- triclinic As4SO7 in P-1: SevenNet-0+D3(BJ) (machine-learned potential) mean atomic volume 16.8 Å³ per atom
- CaSn2Te3 in P-3m1: DFT-HSE06 effective mass of electrons 0.18 m₀
- Rb4CuAu3O8 in Cm, at 2 GPa: DFT-r2SCAN mean atomic volume 19.3 Å³ per atom
- monoclinic Co3AuNi4 in Cm: optPBE-vdW computed Eg 0.00 eV
- monoclinic Co2Cu3NiAl6 in Pm: DFT-PBEsol formation energy from the elements -0.44 eV/atom
- monoclinic Cs2SiS3 in C2/m, uniaxial strain ε = +3% along [100]: EV93 (remark: doubtful) direction-averaged hole mass mh (harmonic mean) 2.971 m₀
- orthorhombic ordered W0.5Mo0.5Pt in Cmmm: DFT-r2SCAN cell parameter a 5.432 angstrom, unit-cell parameter b 8.283 angstrom, lattice parameter c 2.715 angstrom, mass per unit volume 18.21 g/cm3, average nearest-neighbor distance ⟨dNN⟩ 2.715 angstrom
- monoclinic Li2CdTe2 in P2_1/m, at 1.5 gigapascals: DFT-PBEsol direction-averaged hole mass mh (harmonic mean) 0.330 m₀
- orthorhombic Mn3In2Si in Cmmm: DFT-r2SCAN (remark: doubtful: the cells may differ in a second way, such as a distortion that only some of them made, so their differences needn't come from the stated change) total magnetic moment per atom 1.52 μ_B/atom
- trigonal Ca3HfRh8 in P3m1: MACE-MPA-0 (machine-learned potential) bulk modulus K 126 GPa
- chalcopyrite CuBS2, +3.38% [110]/[001] shear strain: PET-MAD-S 1.6 (machine-learned potential) energy relative to the unstrained structure 3.972 meV/atom, shear stress 2.664 GPa
- hexagonal YbPt5 in P6/mmm: DFT-r2SCAN mean atomic volume 17.9 Å³ per atom